Compound  Symmetry  System  Functional  Remark  Theoretical band gap [eV]  measured
Ga₂S₃  Cm, No. 8  (010) face, 7.3 Å film  HSEsol  doubtful: the cells may differ in a second way, such as a distortion that only some of them made, so their differences needn't come from the stated change  3.5  bulk Ga2S3 (Cc): band gap = 3.2 eV